DFT results

| compound | symmetry | case | theory | result |
|---|---|---|---|---|
| Sc2HfO5 | Cmc21 | -3.6% uniaxial strain along [100] | WC | E(ε) − E(0) 10.96 meV per atom; σ_uniaxial (tensile > 0) -7.287 GPa |
| Zr2SSe2Te | - | sheet, +1% biaxial strain in its plane | DFT (PBEsol) | E(ε) − E(0) 1.515 meV per atom; avg. in-plane σ2D (tension > 0) 0.668 N/m |